Simulation summary

With ωB97X-D3(BJ), we obtain for the homogeneous gas reaction in which RhCl3 and BBr3 swap ligands to yield RhBrCl2 and BBr2Cl (remark: a ground state's spin is unsure) a length of the first reactant's rhodium–chlorine bond undergoing reaction of 2.16 Å, a Rh-Cl Mayer BO (reacting bond, reactant 1) of 1.09 and a Hirshfeld partial charge on the Rh atom of the first reactant of 0.47 e.
Calculations on the reaction Sn* + 4 F* + 3 H2O(g) → Sn vacancy + SnF(OH)3(g) + 3 HF(g) at a top Sn atom (originally bonded to 6 F) on SnF4(001) (1.65 nm² cell) with HSE06-D3(BJ)//r2SCAN+rVV10 (remark: r2SCAN+rVV10 missed its lab check on which materials etch) yield a net reaction energy per atom removed of 4.72 eV.
With optB88-vdW//rev-vdW-DF2, we obtain for the reaction Rh(cyclo[CH2CH2CHCHCH2CHCHCH])(acac)* → Rh(acac)* + cyclo[CH2CH2CHCHCH2CHCHCH]* on Rh(100) (acac: acetylacetonate) (remark: this method puts whole depositions too far uphill) a surface reaction energy ΔE, each adsorbate in its own cell of -0.32 eV.
With HSE06 on r2SCAN geometries, we obtain for interstitial Ru at the full screw dislocation core in cubic Si [Fd-3m, No. 227] (Burgers vector 1/2⟨110⟩, line along ⟨110⟩, core structure: glide set, reconstructed with a double period, one defect per 15.4 Å of line) (remark: the same calculation in r2SCAN missed its lab check) a defect–dislocation interaction energy, attraction counted as positive, Fermi energy 0.22 eV above the valence band edge of 0.95 eV and a defect–dislocation interaction energy, attraction counted as positive, Fermi energy 0.95 eV above the valence band edge of 1.01 eV.
With PBE0-D3(BJ) on r2SCAN+rVV10 geometries, we obtain for the reaction Si-O + H2O → Si-OH + H-O of one molecule with one Si-O bond in amorphous TiSi2O6 (at one 1.61 Å bond picked as typical, with the attacked Si bonded to 4 O, and the leaving O to 1 Si and 1 Ti at an angle of 139° to the bond) (remark: a learned potential made the glass; the attacked bond doesn't fully break; a higher saddle may lie on the way) a calculated transition-state band gap at Γ of 5.46 eV.
With r2SCAN-D4/SMD//B3LYP-D4, we obtain for the aqueous oxidation of the Ge-Si bond of GeH2F-SiH3 (a cluster model of SiGe) by HO2⁻ (3 further explicit waters, etchant at 1 mol/L, multistep oxidation) (remark: this method missed its lab check; the vibrations don't confirm a saddle) a Gibbs energy of the second transition state relative to the separated reactants (Si-O forms and Ge-O breaks, 25 °C) of 18.9 kJ/mol.
Calculations on the F-43m InAs host with nitrogen incorporated at 3.12% of the arsenic lattice positions (5.6×10²⁰ cm⁻³) (periodic array of neutral dopants, at the undoped r2SCAN+rVV10 lattice) with r2SCAN (remark: not checked against measurements) yield an average relative lattice constant change expected on relaxing the supercell of -0.578 %, a relative change in lattice parameter per unit dopant concentration of -10.41 Å³ and a calculated band gap change due to dopant-induced lattice strain alone of 0.095 eV.
With RPBE//rev-vdW-DF2, we obtain for the reaction H2* → 2 H* on Ru(0001) precovered with 5.9 C2H5 per nm² (1.02 nm² cell) (remark: any barrier to entering the layer is left out; no saddle, as the path falls straight to the products) an energy of the highest point on the proposed path relative to the gas-phase reactant of 0.19 eV.
With r2SCAN on r2SCAN+rVV10 geometries, we obtain for an F atom (bonded to 2 W of the surface; one of 2 alike) of the adsorbed product of the step WF5* → WF4* + F* (earlier: WF6 dissociates at its bond to F) on adsorbate-free W(110) (coverage 0.88 per nm²) (remark: the product may have lower forms) a Q_Bader of F (ground state) of -0.71 e, a final-state partial charge on F from Bader analysis, including the charge of the core hole of -0.05 e and a Bader electrons gained by the adsorbate upon core-hole creation (overestimates the charge transfer) of 0.42.
Calculations on the (Sn_Si + F_O) complex in quartz (SiO2) [P3_221, No. 154] (net spin 1 μB at charge 0 and 0 μB at charge -1, in a metastable form at charge 0) with DD-r2SCAN (remark: it has rearranged away from the named sites; such values missed their lab check) yield an Eem for electron capture at q = 0 (vertical, if radiative) of 2.87 eV, an optical ionization energy (vertical) for electron detrapping from charge -1 of 5.97 eV, a photon energy of vertical emission on hole capture at charge -1, if radiative of 4.61 eV and an E_abs for hole photoemission to the valence band from q = 0 (vertical) of 7.72 eV.
Calculations on Ca on Ga's site next to interstitial Ga in wurtzite GaN [P63mc] (in its lowest form at each charge) with r2SCAN (remark: not checked against measurements) yield a relaxation volume for q = +2, EF at the VBM of 21.9 Å³, a trace of the relaxation volume tensor for q = +2, EF at the CBM of 33.3 Å³, a formation energy shift per percent of tensile biaxial (001) strain, q = +2, at EF = EV of -426 meV/%, a lowest slope of formation energy vs. tensile strain among defect orientations, uniaxial stress along [100], charge +2, Fermi level at the valence band maximum of -146 meV/% and a max. dE_f/dε over orientations (uniaxial stress ∥ [100], tensile ε > 0, q = +2, EF = E_VBM) of -140 meV/%.
Calculations on Te_P in B3 AlP (with the pure elements as reservoirs) with rev-vdW-DF2 with HSE06 band edges (remark: not checked against measurements) yield a ΔHf (EF = E_VBM + Eg/2) of 0.72 eV and a stable charge state q at midgap EF of 1 e.
Calculations on the cleavage of the Si–O bond by aqueous F⁻ in the Si(OH)2F-OSiH3 cluster model of SiO2 (6 further explicit waters, etchant at 1 mol/L, associative path) with ωB97M-V/SMD//B3LYP-D4 (remark: this method missed its lab check; the change with temperature is unreliable) yield a Δ‡G at 80 °C (greatest increase from the reactants or any preceding local minimum) of 68.0 kJ mol⁻¹ and a log10 of the Eyring rate constant per bond (s⁻¹) at 80 °C and 1 M etchant of 2.8.
Calculations on an O atom (bonded to 1 Ga and 2 Zn; 2.79 Å from the defect) at an O vacancy holding one H (charge +1; as H on metal; the missing O was bonded to 1 In, 1 Ga and 1 Zn; nearest metals Ga at 2.1 Å, Zn at 2.1 Å, In at 2.7 Å, Ga at 2.7 Å and Zn at 3.1 Å) in a-In–Ga–Zn–O with cation ratio In:Ga:Zn = 1:4:1 with r2SCAN (remark: such values missed their lab check; a learned potential made the glass) yield an oxygen-17 quadrupolar coupling C_Q of 3.24 MHz and an EFG tensor asymmetry of 0.78.
With ωB97M-V/SMD//B3LYP-D4, we obtain for acid attack by aqueous H3O⁺ on the silicon nitride model cluster SiF3-N(SiH3)2 with hydrolysis of its Si–N bond (no further explicit waters, etchant at 1 mol/L, associative path) (remark: this method missed its lab check; with so few waters the separated reactants lie too high, so the etchant seems too reactive) a relative electronic energy of the pre-reactive complex (separated reactants set to zero) of -7.4 kJ mol⁻¹, a ΔE_elec of TS1 (Si-O formation) vs. separated reactants of 14.6 kJ mol⁻¹, a ΔE_elec of the intermediate (adduct) vs. separated reactants of -33.5 kJ mol⁻¹, an E_elec(TS2, Si–N breaking and H transfer) − E_elec(separated reactants) of 53.7 kJ mol⁻¹ and an electronic energy ΔE of the product complex referenced to the free reactants of -81.4 kJ mol⁻¹.
With r2SCAN+rVV10, we obtain for a shorted capacitor of polar (Pca21) ZrO2 (001) between W(110) electrodes (8 cation planes thick, bcc W strained to fit the film, abrupt single-domain model, polarization counted from cubic fluorite, with 1/2 O removed and 1/2 N added for each outermost cation at its top interface, polarized away from the top interface, planes counted from the interface that the polarization points away from) (remark: not checked against measurements) a layer-averaged cation Bader charge (cation layer 1) of 2.45 e, a layer-averaged cation Bader charge (cation layer 2) of 2.68 e, a layer-averaged cation Bader charge (cation layer 3) of 2.68 e, a layer-averaged cation Bader charge (cation layer 4) of 2.68 e, a layer-averaged cation Bader charge (cation layer 5) of 2.68 e and a layer-averaged cation Bader charge (cation layer 6) of 2.68 e.
With r2SCAN on HSE06 geometries, we obtain for Ca on Ga's site next to a vacancy of Ga in beta-Ga2O3 [C2/m] (charge -1, spin 1/2, on the Ga site with 4 O at a mean 1.84 Å and the Ga site with 6 O at a mean 2.00 Å, about C1 symmetry, nucleus: O with 3 Ga at 1.83 to 1.95 Å, 2.56 Å from the atom with the most spin) a CQ(¹⁷O) of 6.85 MHz and a spin density integrated over the atom's Voronoi cell of 0.014 electrons.
Calculations on cubic BeTe [F-43m, No. 216] (in shear on (111) along [1-10], other stresses relaxed) with r2SCAN yield a stored elastic energy under 1.4% shear deformation of 0.5 meV atom⁻¹, a stored elastic energy under 3.5% shear deformation of 3.1 meV atom⁻¹, a stored elastic energy under 7% shear deformation of 12.4 meV atom⁻¹, a stored elastic energy under 10.5% shear deformation of 27.5 meV atom⁻¹, a stored elastic energy under 14% shear deformation of 48.0 meV atom⁻¹ and a stored elastic energy under 17.5% shear deformation of 73.3 meV atom⁻¹.
Calculations on the recoil ejection of F from the surface of pristine Mo(100) after an uptake of 10.1 F atoms nm⁻² (kick along the outward normal to the F atom, which has 2 F-Mo bonds to the surface and is outermost, 0.79 nm² cell at 0 K, one trajectory after a recoil of 5.968 eV) with r2SCAN molecular dynamics yield a strongest attractive force pulling the fluorine atom back towards the surface of 3.09 eV/Å, a fluorine height increase Δh at peak force of 0.63 Å, a polar angle of the outgoing velocity as the F comes free of 0 degrees, a parallel kinetic energy E∥ of F on clearing the surface of 0.00 eV, a total kinetic energy of the slab atoms at the moment the F comes clear of 0.09 eV and a displacement of the most displaced slab atom as the fluorine atom clears the surface of 0.08 Å.
Calculations on interstitial H near the interface of nitrided SiO2 on Si(110) (0.5 Å into the amorphous SiO2 from interface 1, bonded to 1 N at charge +1, bonded to 1 Si at charge -1) with HSE06 (remark: one site in one model; a metastable level; the H stays a proton, with its electrons on the stack's own atoms; this method missed its lab check; includes rebonding) yield an unrelaxed charge transition level (-1 → 0, initial-state geometry) with respect to the valence band top of Si of 0.52 eV, a Franck-Condon shift in the final state of the -1 → 0 charge transition of 0.49 eV and a mass-weighted structural difference between the equilibrium geometries in charge states 0 and -1 of 6.8 amu^½ Å.
Calculations on an O atom (bonded to 4 In; 3.75 Å from the defect) at interstitial H (charge +1; as a hydroxyl; nearest metals In at 2.6 Å, Zn at 2.6 Å, In at 2.6 Å, In at 2.7 Å and In at 3.2 Å) in amorphous indium-zinc oxide (1:1 In:Zn) with LAK on r2SCAN geometries (remark: such values missed their lab check; a learned potential made the glass) yield an oxygen-17 quadrupolar coupling C_Q of 2.25 MHz.
Calculations on the etch step (*As)2(*AsCl)GaCl → the surface without it + GaCl(g) (GaCl leaving; once the site has reacted with 1 Cl2) on bare GaAs(110) (1.35 nm² cell) with HSE06-D3(BJ)//r2SCAN+rVV10 (remark: its k-points omit Γ, so the gap may be too wide) yield a calculated Eg of the thin slab before reaction, surface states included of 2.06 eV, an E_HOMO (slab, before reaction, vs. vacuum) of -6.12 eV, a slab LUMO energy vs. vacuum before the reaction step of -4.07 eV, a calculated band gap Eg of the thin slab after reaction (surface states included, any gas-phase product removed) of 1.78 eV, a highest occupied eigenvalue of the reacted slab, referenced to the vacuum level, with no gas-phase products present of -5.83 eV and a lowest unoccupied energy level of the slab relative to vacuum after the reaction step and removal of any gaseous product of -4.05 eV.
With HSE06 on r2SCAN+rVV10 geometries, we obtain for HfO2:Gd (Pca2₁, 6.25% cation-site substitution, 1.56% of O sites vacant for charge balance) (clamped to the polar phase's (111) plane at +2% biaxial strain, in its own lowest orientation, one quasi-random Hf30Gd2O63 cell) (remark: not checked against measurements) an energy relative to the polar orthorhombic Pca2_1 film of 0.0 meV per formula unit.
Calculations on an In atom (bonded to 5 O; to 6 O without the defect; 2.61 Å from the defect) at an O vacancy (charge +2; the missing O was bonded to 3 In and 1 Zn; nearest metals In at 2.3 Å, In at 2.3 Å, In at 2.6 Å, Zn at 2.7 Å and In at 3.3 Å) in amorphous indium-zinc oxide (2:1 In:Zn) with HSE06 on r2SCAN geometries (remark: such values missed their lab check, which had only other elements; a learned potential made the glass; includes a lasting rearrangement of the glass) yield a ¹¹⁵In C_Q of 305 MHz.
Calculations on a single Si impurity on a subsurface Ni site 5.2 Å deep in ferromagnetic Ni(100) with RPBE on rescaled rev-vdW-DF2 geometries (remark: the same calculation in rev-vdW-DF2 missed its lab check on pure metals) yield a Si_Ni defect formation energy (μ_Si from solid Si, μ_Ni from ferromagnetic bulk Ni) of -1.50 eV.
With r2SCAN ΔSCF on HSE06 geometries, we obtain for an O atom (bonded to 2 Si at 1.61 Å with an angle of 164°; 2.0 Å from the defect's centre; 4.1 Å into the amorphous SiO2 from the interface) at an O vacancy (charge 0; 4.4 Å into the amorphous SiO2 from the interface) in a stack of SiO2 on 4H-SiC(11-20) (remark: atoms' shifts narrowly missed their lab check; one small model of the interface) a change in the same atom's O 1s binding energy on introducing the defect of -0.02 eV.
Calculations on [Sr(C2HO4)(H2O)6]+ in aqueous media (dodecahedral, singlet, ligand bound by 2 carboxyl O, protonated at carboxyl O; ligand, in any protonation state: oxalate) with ωB97M-V/SMD//B3LYP-D4 with no outer waters yield an energy of the highest occupied molecular orbital of -10.245 eV, an ε_LUMO (orbital may be diffuse) of 0.334 eV, a continuum solvation energy of -394.4 kJ mol⁻¹ and an electric dipole moment with respect to the center of mass of 20.71 D.
With PBEsol, we obtain for antipolar orthorhombic (Pbca) ZrO2 with Al on 12.5% of the cation sites and W on 6.25% of the cation sites (stress-free, one quasi-random Zr26Al4W2O64 cell) (remark: not checked against measurements) a shortest pseudocubic lattice parameter of 4.966 Å, an intermediate pseudocubic lattice parameter of 5.030 Å and a longest pseudocubic axis of 5.191 Å.
With DD-r2SCAN, we obtain for Rh_Hf in HfZrO4 [Pc, No. 7] (net spin 0 μB at charge -1 and 1 μB at charge -2) a generalised configuration coordinate offset ΔQ between the -1 and -2 charge states of 3.01 amu^½ Å and a ΔR_max between charge states -1 and -2 of 0.36 Å.
With r2SCAN, we obtain for a Ga atom (bonded to 4 O; 3.38 Å from the defect) at an O vacancy (charge +2; the missing O was bonded to 1 Ga and 2 Zn; nearest metals Zn at 2.5 Å, Zn at 2.5 Å, Ga at 2.8 Å, Ga at 3.1 Å and Ga at 3.4 Å) in amorphous gallium-zinc oxide (1:1 Ga:Zn) (remark: such values missed their lab check; a learned potential made the glass; includes a lasting rearrangement of the glass) a NQCC C_Q for Ga-71 of 12.7 MHz and an EFG tensor asymmetry of 0.56.
With HSE06, we obtain for N_O in tetragonal HfSiO4 [I4_1/amd, No. 141] (net spin 1 μB at charge +2 and 0 μB at charge +1, in a metastable form at charge +2) (remark: one charge is never the lowest (negative U); the same atoms are lower as another defect; the spin is unsure) a (+/2+) thermodynamic transition level above the valence band edge of 0.95 eV and a (+/2+) thermodynamic transition level below the conduction band edge of 6.29 eV.
With rev-vdW-DF2, we obtain for c-[CCHCHCHCH] adsorbed on Ni2Al3(10-11) with Al termination a shortest interfacial C–Al bond, adsorbate C to surface Al of 1.99 Å, a maximum C-C bond length within the adsorbate of 1.45 Å and a maximum C-H bond length within the adsorbate of 1.10 Å.